With LAK, we obtain for NbMnPb (space group P-62m, #189) (on the lattice of NbMnGe) a mean density of states in a window of roughly ±0.2 eV centred on E_F of 0.595 states/eV per atom, a DOS spin polarization near E_F of -30.29 % and a largest atomic spin magnetic moment of 3.143 μ_B. With AM05, we obtain for AlPt2 (space group I4/mmm, #139) a lowest zone-center optical phonon frequency (negative if imaginary) of 81.07 1/cm. Calculations on MnFeCo3Ni3 (space group P4mm, #99) (+2.25% biaxial strain in the (001) plane, other dimensions held) with GGA-PBEsol yield a magnetic moment per atom of 1.45 μB per atom. Calculations on GaSBr (space group Pmmn, #59) with r²SCAN yield a reciprocal of the direction-averaged inverse hole effective mass of 0.722 m₀. With PBE+D3(BJ), we obtain for CuPt-ordered Ga0.5Al0.5As (+2% biaxial strain in the (0001) plane, other dimensions held) a calculated minimum direct energy gap of 0.469 eV. With GGA-PBEsol, we obtain for magnesium metastannate (MgSnO3) (space group R32, #155) (+1.2% uniaxial strain along [11-20]) a calculated minimum direct energy gap of 2.289 eV. Calculations on spinel cadmium indium selenide with HSE (remark: doubtful: the step to a band edge, which was taken from another method's bands, may not hold here) yield a calculated minimum direct energy gap of 1.007 eV. As measured, CdIn2Se4 (β) has a smallest direct gap of 1.49 eV (300 K, absorption). Calculations on ordered Al0.5In0.5GaZnO4 (space group Pm, #6) with LDA yield a calculated band gap of 1.42 eV.